Simulation summary

ZnSnSi2O7 (space group #15) by evGW@r2SCAN -> calculated largest eigenvalue gap in the neighborhood of the Fermi level 6.369 eV, calculated highest occupied to lowest unoccupied eigenvalue gap 6.369 eV
CsClF6 (space group #166), (11-20)-oriented surface, t_film = 8.6 Å by HSE06 hybrid DFT -> calculated band gap 3.97 eV
Sc4BiAsSe2 (space group #10), P-on-Se substitution (site 2 of 2), 1 in every 8 substituted by r2SCAN+SOC (remark: doubtful: it includes the strain energy of another functional's geometry) -> energy of substitution -0.15 eV
Zr3V3C (space group #227), Mo-on-vanadium substitution (site 1 of 2), 1 in every 12 substituted by r2SCAN meta-GGA -> lattice parameter a 12.23 Å, mean distance between the dopant and its 6 nearest neighbours 2.610 Å, change in cell volume per atom 0.451 %
Au2SiTe4 (space group I-42m), (101) surface, 10.4 Å film by HISS (remark: doubtful: it includes the strain energy of another functional's geometry) -> γ_surf 0.19 J/m^2
12H-cadmium iodide (space group #164) by r2SCAN+D3(BJ) -> ΔH_f -0.95 eV atom⁻¹ [expt.: CdI2 (phase not stated): formation enthalpy = -48 kcal/mol (298 K)]
InGa3AlN5 (space group #160), neutral N-site vacancy (site 3 of 5), calculated in a cell of 40 atoms by GGA-PBEsol -> calculated highest occupied to lowest unoccupied eigenvalue gap 0.000 eV
Cr2HfVN4 (space group R3m) by r2SCAN meta-GGA -> lattice parameter a 3.047 Å, cell length c 29.18 Å, ρ_calc 8.268 g/cm^3, mean nearest-neighbour (NN) spacing 2.108 Å, closest atom–atom distance 2.088 Å